DFT results

r²SCAN gives Na8Mo2N4SO3 in P1 (remark: doubtful: the cell and its end members may not have kept one structure) an energy of mixing from Na4MoN2O2 and Na4MoN2S2 in the P-1 structure of 16.62 meV/atom. rev-vdW-DF2 gives Ti3FeRu5Si3 in Imm2 a volume of 13 Å³ per atom. DFT-LDA predicts that tetragonal TiZrMg2(110) in P4mm, tetragonal (6.3 Å thick) has a work function of 3.6 eV. WC predicts that MgRh4Zn2In in P4/mmm has a density of states within about 0.4 eV of the Fermi level of 0.577 states/eV per atom. HSE predicts that vanadium-site Mn (Mn(V)) in monoclinic K2H2VOF5 in C2/c, monoclinic (sublattice concentration 1/4) has a calculated gap between filled and empty levels of 2.551 eV, a net spin moment of the cell of 10 μB and a largest spin moment on one atom of 3.445 μB. r²SCAN predicts that orthorhombic CdZn2S2Se in Cmc2_1, orthorhombic has an onset of strong absorption (10 per μm) of 3.690 eV, a reflectance at 589 nm of 20.88 %, a refractive index at 589 nm of 2.683, an extinction coefficient at 589 nm of 0.031, a refractive index at 193 nm of 2.534 and an extinction coefficient at 193 nm of 1.485. vdW-DF3-opt1 gives tetragonal Ni3Zr5 in P-4m2, tetragonal a density of states within about 0.4 eV of the Fermi level of 1.023 states/eV per atom. optB88-vdW gives Ga-site Li (LiGa) in chalcopyrite copper gallium telluride (sublattice concentration 1/8) (remark: doubtful: it includes the strain energy of another functional's geometry) a substitution energy of -0.5 eV. GGA-PBEsol gives O-site Ge (GeO) in 2H-CuScO2 in P6_3/mmc, hexagonal (sublattice concentration 1/16) a substitution energy of 6.8 eV. MACE-MPA-0 (machine-learned potential) predicts that orthorhombic HgSr2AsSb in Cmc2_1, orthorhombic has a volume of 31 Å³ per atom. vdW-DF3-opt1 predicts that triclinic Zn2Sn2PBi2Sb in P1, triclinic (remark: doubtful: it includes the strain energy of another functional's geometry) has an energy of mixing from Zn2Sn2PSb3 and Zn2Sn2PBi3 in the C2 structure of -0.666 meV/atom. DFT-LDA predicts that cubic Mg8SiSn3(111) in Pm-3m, cubic (11.5 Å thick) has an electron affinity of 3.3 eV.